Simulation summary

According to r²SCAN, CrCuCoS4 in P222 (remark: doubtful: it includes the strain energy of another functional's geometry) has a heat of formation of -0.5 eV per atom.